First-principles data

At the DFT (PBEsol) level, substitutional Cd on the Al site in Al2GeO4 (Ama2) (1 in every 12 substituted) shows a net μ_spin per cell of 1 Bohr magnetons and a highest spin moment of any atom of 0.186 Bohr magnetons.

At the r²SCAN+rVV10 level, Cu substituting for Mn in a sheet of HMnCl3 (1 in 6) (remark: not the ground state; doubtful: the cell isn't fully relaxed) shows a net μ_spin per cell of 26 Bohr magnetons and a highest spin moment of any atom of 4.542 Bohr magnetons.

According to mBEEF, a neutral H interstitial in Ba2MnS3 (Pnma) (48-atom cell) (remark: not the ground state) has a net μ_spin per cell of 39 Bohr magnetons and a highest spin moment of any atom of 4.361 Bohr magnetons.

At the r2SCAN meta-GGA level, substitutional Sb on the Zr site in AgF11FeZr2 (C2/m) (1 in every 4 substituted) shows a net μ_spin per cell of 9 Bohr magnetons and a highest spin moment of any atom of 3.927 Bohr magnetons.

At the r²SCAN+rVV10 level, substitutional Sn on the As site in AsBa2O6Sc (Fm-3m) (1 in every 4 substituted) (remark: doubtful) shows a net μ_spin per cell of 0.327 Bohr magnetons and a highest spin moment of any atom of 0.030 Bohr magnetons.

According to vdW-DF-cx, substitutional Sr on the Na site (site 2 of 2) in Cl6LiNa2Sc (R3) (1 in every 6 substituted) has a net μ_spin per cell of 1 Bohr magnetons and a highest spin moment of any atom of 0.397 Bohr magnetons.

According to r²SCAN+D3(BJ), substitutional Sb on the S site in 1T-platinum disulfide (1 in every 18 substituted) (remark: doubtful) has a net μ_spin per cell of 0.407 Bohr magnetons and a highest spin moment of any atom of 0.051 Bohr magnetons.

According to DFT (PBEsol), a neutral interstitial F atom in CuGaO4Si (I2_12_12_1) (28-atom simulation cell) has a net μ_spin per cell of 1 Bohr magnetons and a highest spin moment of any atom of 0.321 Bohr magnetons.

At the SCAN+rVV10 level, the neutral In vacancy (site 1 of 6) in In3SSe2 (P3m1) (36-atom simulation cell) (remark: doubtful: the moment doesn't fit the electron count, so bands are partly filled on this k-mesh) shows a net μ_spin per cell of 0.556 Bohr magnetons and a highest spin moment of any atom of 0.061 Bohr magnetons.

According to HSEsol, the neutral As vacancy (site 1 of 2) in As2B4PSb (R3m) (32-atom simulation cell) has a net μ_spin per cell of 1 Bohr magnetons.

According to WC, substitutional Bi on the Ti site in MnO6Sc2Ti (R3) (1 in every 4 substituted) has a net μ_spin per cell of 19 Bohr magnetons and a highest spin moment of any atom of 4.312 Bohr magnetons.

At the TASK level, Pb substituting for Bi in BiCrS3 (P-1) (1 in 6) (remark: doubtful: the moment doesn't fit the electron count, so bands are partly filled on this k-mesh) shows a net μ_spin per cell of 17.15 Bohr magnetons and a highest spin moment of any atom of 3.396 Bohr magnetons.

According to DFT (PBEsol), a neutral interstitial Li atom in Ge4O12TiZr (C2) (36-atom simulation cell) has a net μ_spin per cell of 1 Bohr magnetons and a highest spin moment of any atom of 0.400 Bohr magnetons.

At the r²SCAN+D3(BJ) level, substitutional P on the Se site (site 3 of 7) in Al3Ga5SSe7 (P3m1) (14.3% P-doped) (remark: doubtful) shows a net μ_spin per cell of 0.225 Bohr magnetons and a highest spin moment of any atom of 0.081 Bohr magnetons.

At the vdW-DF-cx level, substitutional Pd on the Co site in Co2Rb2RhS4 (Fmmm) (1 in every 8 substituted) shows a net μ_spin per cell of 11 Bohr magnetons and a highest spin moment of any atom of 1.076 Bohr magnetons.

At the TASK level, substitutional Au on the Cd site (site 2 of 2) in Cd2HgMg3S6 (Cm) (1 in every 6 substituted) shows a net μ_spin per cell of 1 Bohr magnetons and a highest spin moment of any atom of 0.291 Bohr magnetons.

According to r2SCAN meta-GGA, the neutral Sb vacancy (site 3 of 3) in Al5As3GaSb3 (Cm) (24-atom simulation cell) (remark: doubtful: the moment doesn't fit the electron count, so bands are partly filled on this k-mesh) has a net μ_spin per cell of 0.777 Bohr magnetons and a highest spin moment of any atom of 0.066 Bohr magnetons.

At the r²SCAN+D3(BJ) level, substitutional K on the Sr site in Bi2O4Sr (C2/m) (1 in every 4 substituted) shows a net μ_spin per cell of 1 Bohr magnetons and a highest spin moment of any atom of 0.304 Bohr magnetons.

At the r²SCAN+rVV10 level, Te substituting for I (site 1 of 4) in Rb2FeI4 (P21) (1 in 16) shows a net μ_spin per cell of 17 Bohr magnetons and a highest spin moment of any atom of 3.671 Bohr magnetons.

According to DFT (PBEsol), substitutional Ru on the Ga site in 2H beta-gallium selenide (1 in every 16 substituted) (remark: doubtful: the moment doesn't fit the electron count, so bands are partly filled on this k-mesh) has a net μ_spin per cell of 0.779 Bohr magnetons and a highest spin moment of any atom of 0.569 Bohr magnetons.

At the PBEsol+U level, a neutral interstitial F atom in barium uranate (Pbcm) (24-atom simulation cell) shows a net μ_spin per cell of 1 Bohr magnetons and a highest spin moment of any atom of 0.590 Bohr magnetons.

At the DFT (PBEsol) level, As substituting for S (next to 2 Hg and 2 Zn) in HgZn2S3 (Cm) (1 in 15) (remark: doubtful: it relaxed to a cell whose proportions differ from the given one's by over 8%) shows a net μ_spin per cell of 0.708 Bohr magnetons and a highest spin moment of any atom of 0.132 Bohr magnetons.

At the r2SCAN meta-GGA level, the neutral Cd vacancy (site 2 of 4) in Cd2MgO4Zn (P3m1) (48-atom simulation cell) (remark: doubtful: the moment doesn't fit the electron count, so bands are partly filled on this k-mesh) shows a net μ_spin per cell of 1.741 Bohr magnetons and a highest spin moment of any atom of 0.359 Bohr magnetons.

According to r2SCAN meta-GGA, Y substituting for W (site 2 of 2) in monoclinic WO3 (P21/c) (1 in 8) (remark: doubtful) has a net μ_spin per cell of 3 Bohr magnetons.

At the HSE06 hybrid DFT level, substitutional Fe on the Zr site in zirconium monosulfide (P4/nmm) (1 in every 16 substituted) (remark: doubtful) shows a net μ_spin per cell of 2.938 Bohr magnetons.

According to EV93, Ti substituting for Mg (site 2 of 2) in beta-MgMoO4 (C2/m) (1 in 4) has a net μ_spin per cell of 2 Bohr magnetons and a highest spin moment of any atom of 0.791 Bohr magnetons.

At the HSE06 hybrid DFT level, a neutral interstitial O atom in chromium diarsenide (Pnn2) (36-atom simulation cell) (remark: doubtful) shows a net μ_spin per cell of 0.250 Bohr magnetons and a highest spin moment of any atom of 2.975 Bohr magnetons.

At the DFT (PBEsol) level, Pd substituting for Al in Mn2CoAl (F-43m) (1 in 8) (remark: doubtful: the moment doesn't fit the electron count, so bands are partly filled on this k-mesh) shows a net μ_spin per cell of 14.24 Bohr magnetons and a highest spin moment of any atom of 2.496 Bohr magnetons.

According to r2SCAN meta-GGA, substitutional Re on the W site in AlO4W (C2/m) (1 in every 6 substituted) has a net μ_spin per cell of 1 Bohr magnetons and a highest spin moment of any atom of 0.453 Bohr magnetons.

At the AM05 level, the neutral Cs vacancy (7-fold site) in Cs2O5Se2 (P1) (27-atom simulation cell) shows a net μ_spin per cell of 1 Bohr magnetons and a highest spin moment of any atom of 0.142 Bohr magnetons.

At the r²SCAN+D3(BJ)-ATM level, a neutral interstitial Cu atom in Br6CdK4 (R-3c) (44-atom simulation cell) shows a net μ_spin per cell of 1 Bohr magnetons and a highest spin moment of any atom of 0.406 Bohr magnetons.

At the r²SCAN+rVV10 level, a neutral interstitial Cu atom in S4Te3Zn7 (R3m) (42-atom simulation cell) (remark: doubtful: the moment doesn't fit the electron count, so bands are partly filled on this k-mesh) shows a net μ_spin per cell of 0.556 Bohr magnetons and a highest spin moment of any atom of 0.081 Bohr magnetons.